Simulation summary

compound, symmetry, case, functional, remark, result
monoclinic HfO₂, #14, "B interstitial, net spin 1 μB at charge 0 and 0 μB at charge -1", HSE06 + one-dimensional multiphonon theory, "one charge is never the lowest (negative U); one vibration describes it poorly; near or past the s-wave limit, so it only shows fast capture; such values missed their lab check badly, and real capture can be far faster", direct multiphonon capture cross-section at 300 K (electron capture at charge 0) 1.6e-13 cm²; direct multiphonon capture cross-section at 150 K (electron capture at charge 0) 2.1e-13 cm²; direct multiphonon capture cross-section at 450 K (electron capture at charge 0) 1.3e-13 cm²; direct multiphonon capture coefficient at 300 K (electron capture at charge 0) 1.5e-06 cm³/s; activation energy of the capture cross-section near 300 K (electron capture at charge 0) -0.01 eV
4H-SiC, -, "Ni at the Si position, on the hexagonal site of Si, net spin 3 μB at charge -1 and 2 μB at charge -2", DD-r2SCAN + one-dimensional multiphonon theory with HSE06 coupling, "such values missed their lab check badly, and real capture can be far faster", direct multiphonon capture cross-section at 300 K (electron capture at charge -1) 3.7e-20 cm²